Calculated properties

Si-terminated RhSi(011) surface (MnP type, axes b < a < c) with adsorbed Rh atoms, simulation cell of 1.58 nm² in the surface plane / RPBE//rev-vdW-DF2 (remark: not checked against measurements; the surface itself rearranges) / mean formation energy per adsorbate (12.6 per nm², against Rh(s)): 0.19 eV / mean formation energy per adsorbate (17.7 per nm², against Rh(s)): 0.22 eV / mean formation energy per adsorbate (20.2 per nm², against Rh(s)): 0.24 eV
NH adlayer on Si-terminated NiSi2(111), simulation cell of 1.15 nm² in the surface plane / RPBE//rev-vdW-DF2 (remark: not checked against measurements; the surface itself rearranges; lies above a mixture of thinner and denser layers in rev-vdW-DF2) / mean formation energy per adsorbate (5.2 per nm², against NH3(g) and H2(g)): 0.54 eV / mean formation energy per adsorbate (7.8 per nm², against NH3(g) and H2(g)): 0.52 eV
CN adlayer on the Si-terminated TiSi(210) surface (b < c < a), simulation cell of 0.97 nm² in the surface plane / rev-vdW-DF2 (remark: not checked against measurements; the surface itself rearranges; at best metastable in rev-vdW-DF2) / mean formation energy per adsorbate (11.3 per nm², against CH4(g), NH3(g) and H2(g)): 2.91 eV
Si-terminated C49-TiSi2(021) (unit cell with a < c < b) with an adsorbed layer of N(CH3)2, simulation cell of 1.36 nm² in the surface plane / r²SCAN+rVV10//rev-vdW-DF2 (remark: not checked against measurements; the surface itself rearranges; may be far too high, as forms that rebuild the surface were set aside) / mean formation energy per adsorbate (6.6 per nm², against CH4(g), NH3(g) and H2(g)): 2.03 eV / mean formation energy per adsorbate (7.4 per nm², against CH4(g), NH3(g) and H2(g)): 2.40 eV
platinum (111) surface with adsorbed CH2CHCH2, simulation cell of 1.29 nm² in the surface plane / optB88-vdW//rev-vdW-DF2 (remark: a forced packing, past saturation) / mean formation energy per adsorbate (7.0 per nm², against CH4(g) and H2(g)): 3.01 eV
atomic I adlayer on Ir(111), simulation cell of 1.03 nm² in the surface plane / rev-vdW-DF2 / mean formation energy per adsorbate (6.8 per nm², against I2(g)): -1.64 eV / mean formation energy per adsorbate (7.8 per nm², against I2(g)): -1.49 eV / mean formation energy per adsorbate (8.7 per nm², against I2(g)): -1.24 eV
adlayer of acac on Ru(10-15), 1.35 nm² cell, acac: acetylacetonate / RPBE//rev-vdW-DF2 (remark: not checked against measurements; a forced packing, past saturation) / mean formation energy per adsorbate (5.2 per nm², against CH4(g), H2O(g) and H2(g)): 7.28 eV
an adlayer of CN on Ni(111), 0.85 nm² cell / r²SCAN+rVV10//rev-vdW-DF2 (remark: not checked against measurements; the surface itself rearranges; at best metastable in rev-vdW-DF2) / mean formation energy per adsorbate (10.6 per nm², against CH4(g), NH3(g) and H2(g)): 3.09 eV
H adlayer on the Si-terminated Mo3Si(110) surface, simulation cell of 1.35 nm² in the surface plane / RPBE//rev-vdW-DF2 (remark: not checked against measurements; the surface itself rearranges; at best metastable in rev-vdW-DF2) / mean formation energy per adsorbate (23.6 per nm², against H2(g)): 0.07 eV
adsorbed O atoms on the Si-terminated PtSi(011) facet (b < a < c setting), simulation cell of 1.58 nm² in the surface plane / rev-vdW-DF2 (remark: not checked against measurements; the surface itself rearranges) / mean formation energy per adsorbate (5.1 per nm², against O2(g)): -3.00 eV
an adlayer of TiCp on Al-terminated γ-TiAl(110), 1.83 nm² cell / optB88-vdW//rev-vdW-DF2 (remark: not checked against measurements; the program warned about an electronic state) / mean formation energy per adsorbate (0.5 per nm², against Ti(s), CH4(g) and H2(g)): 3.74 eV / mean formation energy per adsorbate (1.1 per nm², against Ti(s), CH4(g) and H2(g)): 3.71 eV / mean formation energy per adsorbate (1.6 per nm², against Ti(s), CH4(g) and H2(g)): 3.70 eV / mean formation energy per adsorbate (2.2 per nm², against Ti(s), CH4(g) and H2(g)): 3.68 eV / mean formation energy per adsorbate (3.3 per nm², against Ti(s), CH4(g) and H2(g)): 3.87 eV / mean formation energy per adsorbate (3.8 per nm², against Ti(s), CH4(g) and H2(g)): 3.95 eV
molybdenum (110) surface with adsorbed CH3C, simulation cell of 1.12 nm² in the surface plane / rev-vdW-DF2 / mean formation energy per adsorbate (0.9 per nm², against CH4(g) and H2(g)): 0.72 eV / mean formation energy per adsorbate (1.8 per nm², against CH4(g) and H2(g)): 0.70 eV / mean formation energy per adsorbate (3.6 per nm², against CH4(g) and H2(g)): 0.69 eV / mean formation energy per adsorbate (5.3 per nm², against CH4(g) and H2(g)): 0.82 eV / mean formation energy per adsorbate (7.1 per nm², against CH4(g) and H2(g)): 0.90 eV / mean formation energy per adsorbate (8.0 per nm², against CH4(g) and H2(g)): 1.03 eV
an adlayer of atomic O on Al/Co-terminated CoAl(110), 0.91 nm² cell / rev-vdW-DF2 (remark: not checked against measurements) / mean formation energy per adsorbate (1.1 per nm², against O2(g)): -3.19 eV / mean formation energy per adsorbate (4.4 per nm², against O2(g)): -3.38 eV / mean formation energy per adsorbate (6.6 per nm², against O2(g)): -3.39 eV / mean formation energy per adsorbate (8.8 per nm², against O2(g)): -3.39 eV / mean formation energy per adsorbate (11.0 per nm², against O2(g)): -3.31 eV
layer of OH adsorbed on the silicon-terminated (021) face of ZrSi2 (indexed with c < a < b), simulation cell of 0.92 nm² in the surface plane / RPBE//rev-vdW-DF2 (remark: not checked against measurements; lies above a mixture of thinner and denser layers in rev-vdW-DF2) / mean formation energy per adsorbate (6.6 per nm², against H2O(g) and H2(g)): -0.76 eV
NH adsorbate layer on the Si termination of hexagonal MoSi2(10-11), simulation cell of 1.07 nm² in the surface plane / optB88-vdW//rev-vdW-DF2 (remark: not checked against measurements; the surface itself rearranges) / mean formation energy per adsorbate (13.1 per nm², against NH3(g) and H2(g)): -0.56 eV / mean formation energy per adsorbate (15.9 per nm², against NH3(g) and H2(g)): -0.49 eV
an adlayer of CH on Si-terminated HfSi(210) (axes b < c < a), 1.07 nm² cell / rev-vdW-DF2 (remark: not checked against measurements) / mean formation energy per adsorbate (0.9 per nm², against CH4(g) and H2(g)): 1.06 eV / mean formation energy per adsorbate (3.7 per nm², against CH4(g) and H2(g)): 1.10 eV / mean formation energy per adsorbate (5.6 per nm², against CH4(g) and H2(g)): 1.23 eV / mean formation energy per adsorbate (7.5 per nm², against CH4(g) and H2(g)): 1.29 eV / mean formation energy per adsorbate (8.4 per nm², against CH4(g) and H2(g)): 1.37 eV / mean formation energy per adsorbate (9.4 per nm², against CH4(g) and H2(g)): 1.46 eV
δ-Ni2Si(100) (axes b < a < c), Ni-terminated, with an atomic F adlayer, simulation cell of 1.05 nm² in the surface plane / RPBE//rev-vdW-DF2 (remark: not checked against measurements; the surface itself rearranges; at best metastable in rev-vdW-DF2; may be far too high, as forms that rebuild the surface were set aside) / mean formation energy per adsorbate (13.4 per nm², against F2(g)): -2.85 eV
atomic Sc adlayer on Al/Sc-terminated Al3Sc(111), simulation cell of 1.16 nm² in the surface plane / r²SCAN+rVV10//rev-vdW-DF2 (remark: not checked against measurements) / mean formation energy per adsorbate (0.9 per nm², against Sc(s)): 0.40 eV / mean formation energy per adsorbate (11.2 per nm², against Sc(s)): 0.03 eV / mean formation energy per adsorbate (13.8 per nm², against Sc(s)): 0.29 eV
adlayer of RhCp on Rh(111), simulation cell of 1.57 nm² in the surface plane / rev-vdW-DF2 (remark: not checked against measurements) / mean formation energy per adsorbate (0.6 per nm², against Rh(s), CH4(g) and H2(g)): 5.03 eV / mean formation energy per adsorbate (1.9 per nm², against Rh(s), CH4(g) and H2(g)): 4.99 eV / mean formation energy per adsorbate (2.5 per nm², against Rh(s), CH4(g) and H2(g)): 5.01 eV / mean formation energy per adsorbate (3.2 per nm², against Rh(s), CH4(g) and H2(g)): 5.11 eV / mean formation energy per adsorbate (3.8 per nm², against Rh(s), CH4(g) and H2(g)): 5.15 eV / mean formation energy per adsorbate (4.5 per nm², against Rh(s), CH4(g) and H2(g)): 5.23 eV
acac adlayer on mixed Al/Rh-terminated RhAl(110), 1.01 nm² cell, acac: acetylacetonate / r²SCAN+rVV10//rev-vdW-DF2 (remark: not checked against measurements) / mean formation energy per adsorbate (1.0 per nm², against CH4(g), H2O(g) and H2(g)): 4.87 eV / mean formation energy per adsorbate (2.0 per nm², against CH4(g), H2O(g) and H2(g)): 4.70 eV / mean formation energy per adsorbate (3.0 per nm², against CH4(g), H2O(g) and H2(g)): 4.78 eV / mean formation energy per adsorbate (4.0 per nm², against CH4(g), H2O(g) and H2(g)): 5.03 eV
SiF-covered Ru/Si-terminated RuSi(110) in the CsCl structure, simulation cell of 0.97 nm² in the surface plane / optB88-vdW//rev-vdW-DF2 (remark: not checked against measurements; the surface itself rearranges) / mean formation energy per adsorbate (9.3 per nm², against HF(g), SiH4(g) and H2(g)): -1.55 eV / mean formation energy per adsorbate (10.3 per nm², against HF(g), SiH4(g) and H2(g)): -1.51 eV / mean formation energy per adsorbate (12.3 per nm², against HF(g), SiH4(g) and H2(g)): -1.31 eV
adsorbed layer of Br atoms on N/Ti-terminated TiN(100), simulation cell of 1.07 nm² in the surface plane / optB88-vdW//rev-vdW-DF2 (remark: not checked against measurements) / mean formation energy per adsorbate (0.9 per nm², against Br2(g)): -2.34 eV / mean formation energy per adsorbate (1.9 per nm², against Br2(g)): -2.25 eV / mean formation energy per adsorbate (2.8 per nm², against Br2(g)): -2.18 eV / mean formation energy per adsorbate (3.7 per nm², against Br2(g)): -2.14 eV / mean formation energy per adsorbate (5.6 per nm², against Br2(g)): -2.03 eV / mean formation energy per adsorbate (6.5 per nm², against Br2(g)): -1.95 eV
N(CH3)2 adlayer on Si-terminated Mo5Si3(110), simulation cell of 1.01 nm² in the surface plane / rev-vdW-DF2 (remark: not checked against measurements) / mean formation energy per adsorbate (1.0 per nm², against CH4(g), NH3(g) and H2(g)): 0.56 eV / mean formation energy per adsorbate (2.0 per nm², against CH4(g), NH3(g) and H2(g)): 0.77 eV / mean formation energy per adsorbate (3.0 per nm², against CH4(g), NH3(g) and H2(g)): 0.92 eV / mean formation energy per adsorbate (4.0 per nm², against CH4(g), NH3(g) and H2(g)): 1.01 eV / mean formation energy per adsorbate (5.0 per nm², against CH4(g), NH3(g) and H2(g)): 1.15 eV / mean formation energy per adsorbate (6.0 per nm², against CH4(g), NH3(g) and H2(g)): 1.54 eV
an adlayer of atomic O on Co/Si-terminated CoSi2(110), 1.21 nm² cell / rev-vdW-DF2 (remark: not checked against measurements) / mean formation energy per adsorbate (0.8 per nm², against O2(g)): -3.74 eV / mean formation energy per adsorbate (2.5 per nm², against O2(g)): -3.71 eV / mean formation energy per adsorbate (4.9 per nm², against O2(g)): -3.70 eV